Simulation summary

Calculations on the point defect V_Zn in As2 Sr1 Zn2 [P-3m1] with a hydrogen-like model (on r2SCAN+rVV10's band mass) (remark: a hydrogen-like estimate) yield a defect's acceptor level, above the valence-band top of 0.02 eV and a defect's deepest level, from the nearer band edge of 0.06 eV. Calculations on Ga1 In1 Te1 [Cmcm] with r2SCAN+rVV10 yield a volume of 29.6 Å³ per atom. Calculations on Fe1 Ge3 Mn2 [P3] with r²SCAN yield a formation energy of -0.01 eV per atom. With r2SCAN+rVV10, we obtain for the (0001) Ge1 I1 La1 surface [P-3m1] a work function of 4.20 eV. Calculations on Ca1 Ni5 Zn7 [Imm2] with r²SCAN yield a magnetic moment of 0.00 μB per atom. Calculations on the (201) Be2 In1 Zr2 surface [P4/mbm] with r²SCAN yield a surface energy of 1.91 J/m². With r²SCAN, we obtain for N6 Ra5 Si2 [P212121] a volume of 20.5 Å³ per atom. Calculations on the (101) ordered InSb0.5P0.5 surface [I-42d] with r2SCAN+rVV10 yield a surface energy of 0.80 J/m². With r2SCAN+rVV10, we obtain for La2InSi2 [Pbam] a formation energy of -0.78 eV per atom. Calculations on a vanadium atom occupying a molybdenum lattice site in 3R-molybdenum diselenide with a hydrogen-like model (on r2SCAN+rVV10's band mass) (remark: a hydrogen-like estimate) yield a defect's acceptor level, above the valence-band top of 0.08 eV and a defect's deepest level, from the nearer band edge of 0.08 eV. Calculations on UNi6Ge4 [P-6m2] with r²SCAN yield a density of 9.75 g/cm³, an energy above competing phases of 28 meV/atom, a cohesive energy of 4.80 eV/atom and a states at Fermi level of 0.67 per eV per atom. With r²SCAN, we obtain for TaReSi [P-62m] a density of 14.84 g/cm³, a cohesive energy of 7.25 eV/atom and a states at Fermi level of 0.731 per eV per atom. With r²SCAN, we obtain for Al1 Fe1 Mn1 [Pnma] a bulk modulus of 122 GPa. With r2SCAN, averaged at 300 K, over all directions, we obtain for SrSnS3 [Pnma] a mean hole mass of 1.02 mₑ. Calculations on Au16 Ru1 Y15 [Fm-3m] with r²SCAN yield a volume of 22.6 Å³ per atom. With r2SCANh, we obtain for Tl8HfTi7W8O40F8 [Cm] a volume of 15.2 Å³ per atom. With r²SCAN, we obtain for Al1 B6 Ti2 [P6/mmm] a volume of 8.5 Å³ per atom. Calculations on the (010) C2 Hf1 Zr2 surface [C2/m] with r²SCAN yield a surface energy of 2.39 J/m². With r2SCAN+U, we obtain for Ca8BiMo15O32 [C2/m] a largest atomic moment of 1.74 μB, a magnetisation of 0.05 T and a lead of parallel spins over the best other order of -87.7 meV per magnetic atom. With r2SCAN+U, we obtain for Li4Mn2(PO4)3 [P-1] a volume of 11.3 Å³ per atom. Calculations on a neutral Pt vacancy in Ba4Pt [P2/m] (Pt-rich) with r2SCAN+rVV10 yield a formation energy of 2.11 eV. With r2SCAN+rVV10, we obtain for terbium(III) selenide [Pnma] a formation energy of -2.20 eV per atom. Calculations on chalcopyrite-type CuPN2 with r2SCANh yield a computed band gap of 3.00 eV. Calculations on the (001) surface of ScRh3As [I4mm] with the study of adsorption in HSE06+D4 (starting from r2SCAN's structures) yield an adsorption energy of H by HSE06+D4 of -0.98 eV.